Simulation summary

AlZrPd2 [P63/mmc] by DFT-r2SCAN -> CIELAB lightness 73, a* value -4, CIE b* -6, CIELAB chroma 7